First-principles data

Formula & Space group & Case & Method & Result \\
\hline
Ac2BiIrO8 & P-1, no. 2 & - & DFT (r2SCAN) & Bi-projected ⟨ωph⟩ 148 cm^-1; Ac-projected ⟨ωph⟩ 101 cm^-1; Ir-projected ⟨ωph⟩ 199 cm^-1; O-projected ⟨ωph⟩ 402 cm^-1 \\
CoGaO4Rh & P4122, no. 91 & - & r2SCAN+U & F_vib(50 K) 71 meV atom⁻¹; F_vib(100 K) 70 meV atom⁻¹; F_vib(200 K) 63 meV atom⁻¹; F_vib(298 K) 49 meV atom⁻¹; F_vib(600 K) -28 meV atom⁻¹; F_vib(1000 K) -186 meV atom⁻¹ \\
B2S2Se & I41md, no. 109 & temp. 600 K & DFT (r2SCAN) & median phonon MFP for thermal transport 55 nm; κ-weighted median phonon speed 3.4 km/s; median phonon scattering time for heat-carrying modes 16 ps \\
Ca3Ga4O9 & Cmm2, no. 35 & - & DFT (r2SCAN) & second-order elastic constant C11 191 GPa; second-order elastic constant C12 77.3 GPa; second-order elastic constant C13 61.7 GPa; second-order elastic constant C22 163 GPa; second-order elastic constant C23 60.3 GPa; second-order elastic constant C33 184 GPa \\
3R-CaGe2 & R-3m & - & DFT (r2SCAN) & ωp 1.9 eV; r.m.s. band velocity at the Fermi level 0.44 ×10⁶ m/s; logarithmic average phonon frequency ω_log 15 meV; coupling-weighted RMS phonon energy 18 meV; electron-phonon coupling constant λ times mean square phonon energy 43 meV²; median phonon energy weighted by α²F(ω)/ω 14 meV \\
CsF3OV & Pbam, no. 55 & - & r2SCAN+U & cv at 298 K 0.485 J/g·K \\
K2ZnBr4 (dipotassium tetrabromozincate) & P21, no. 4 & electrons & r2SCAN + SOC & highest power factor normalised by the relaxation time at room temperature 2.6 ×10¹⁰ W/(m K² s); highest power factor normalised by the relaxation time at 600 K 7.0 ×10¹⁰ W/(m K² s); highest power factor normalised by the relaxation time at 900 K 12 ×10¹⁰ W/(m K² s) \\
BaNb2O4 & Pbcm, no. 57 & - & DFT (r2SCAN) & first-neighbor distance r(Nb–O) 2.11 angstrom; first-neighbor distance r(Ba–O) 2.52 angstrom \\
AlBaN7O2Si5 & P1, no. 1 & - & DFT (r2SCAN) & largest electro-optic tensor element rij 3.49 pm/V; maximum electro-optic figure of merit n³r 25.1 pm/V; largest electro-optic n³r normalised to the permittivity along the field 2.00 pm/V \\
Ba2CaWO6 (barium calcium tungsten oxide) & I4/m, no. 87 & - & DFT (r2SCAN) & distance to the convex hull 0.0 meV atom⁻¹; E_coh per atom 6.19 eV atom⁻¹; ρ_calc 6.66 g/cm³; formation energy per atom including spin-orbit coupling -3.068 eV atom⁻¹ \\
GeS2Sr2Te2 & P21/m, no. 11 & temp. 300 K & r2SCAN+rVV10 & lattice thermal conductivity (kL) 0.68 W/mK; isotopically pure lattice thermal conductivity 0.68 W/mK; polycrystalline lattice thermal conductivity (100 nm grain size) 0.55 W/mK; lattice thermal diffusivity αL 0.50 mm²/s; CV 1.36 MJ/(m³ K); anharmonic phonon linewidth as a percentage of phonon frequency (weighted by heat capacity) 5.2 \\
CuEr3GeS7 & P63, no. 173 & - & DFT (r2SCAN) & Er-projected ⟨ωph⟩ 96 cm^-1; Cu-projected ⟨ωph⟩ 146 cm^-1; Ge-projected ⟨ωph⟩ 217 cm^-1; S-projected ⟨ωph⟩ 256 cm^-1 \\
AgAuBaSe2 & Cmme, no. 67 & - & HSE06 + SOC & relaxation-time-normalized electrical conductivity of the undoped crystal at 600 K 3.1e-05 ×10¹⁸ per Ω m s; relaxation-time-normalized electrical conductivity of the undoped crystal at 900 K 0.0034 ×10¹⁸ per Ω m s \\
monoclinic strontium monoaluminate & - & electrons & r2SCAN + SOC & highest power factor normalised by the relaxation time at room temperature 2.7 ×10¹⁰ W/(m K² s); highest power factor normalised by the relaxation time at 600 K 7.6 ×10¹⁰ W/(m K² s); highest power factor normalised by the relaxation time at 900 K 14 ×10¹⁰ W/(m K² s) \\
In2Te5 (diindium pentatelluride) & I4/m, no. 87 & temp. 300 K & r2SCAN+rVV10 & phonon frequency below which 50% of the heat is carried for a grain size of 100 nm 33 cm^-1; phonon frequency below which 90% of the heat is carried for a grain size of 100 nm 75 cm^-1 \\
MgZnO2 & R-3m & at 300 K & DFT (r2SCAN) & κ_lat (a axis) 12 W/mK; phonon thermal conductivity along b 12 W/mK; κph ∥ c 9.7 W/mK \\